Calculated properties

Compound & Space group & Theory & Result \\
\hline
intermetallic Nb3VAu2 & No. 1 & DFT-HSE06 & formation energy -0.10 eV/atom \\
intermetallic MgTaNi2 & No. 123 & optB86b-vdW & computed band gap 0.00 eV \\